DFT results

1. orthorhombic Sc₃OsO [#63]: r²SCAN formation energy per atom -1.53 eV per atom
2. Pr2CBr [P63/mmc]: r²SCAN non-4f contribution to the total magnetic moment 0.00 μB per formula unit
3. Ba2HoO3Cl [P4/nmm]: HSE (remark: 4f levels left out) calculated minimum direct band gap 4.89 eV
4. rhombohedral Ni₂PtSn₄ [#166]: r²SCAN bulk elastic modulus 116 GPa
5. tetragonal BaCo₂B₂ [#139]: r²SCAN density of states at the Fermi energy 0.34 per eV per atom
6. triclinic C₁₉H₁₁Cl₂MnN₃ [#2]: HSE calculated minimum direct band gap 2.59 eV
7. tetragonal Y₂MnAgC [#123]: r²SCAN real part of the relative permittivity at 633 nm 3.6, imaginary dielectric function ε_2(633 nm) 10
8. orthorhombic Ba₂MgAu₂ [#72]: r²SCAN calculated band gap with SOC 0.00 eV
9. rhombohedral Sc₃Ni₈Au [#160]: r²SCAN density of states at the Fermi energy 0.67 per eV per atom
10. orthorhombic NaBaGaS₃ [#62]: r²SCAN principal component of the electric field gradient at the barium site -6.33 ×10²¹ V/m², electric field gradient asymmetry η at the barium nucleus 0.80, magnitude of the Ba quadrupole coupling constant 36.1 MHz, highest NQR transition frequency for Ba 19.9 MHz
11. Ba2RhHfO6 [Fm-3m]: r²SCAN interband ε_2 at 3 eV 0.92, interband ε_2 at 5 eV 5.5
12. MgMnCo2C [P4/mmm]: r²SCAN principal component of the electric field gradient at the magnesium site 0.23 ×10²¹ V/m², electric field gradient asymmetry η at the magnesium nucleus 0.11, magnitude of the Mg quadrupole coupling constant 1.13 MHz, highest NQR transition frequency for Mg 0.338 MHz, principal component of the electric field gradient at the manganese site -13.4 ×10²¹ V/m², electric field gradient asymmetry η at the manganese nucleus 0.01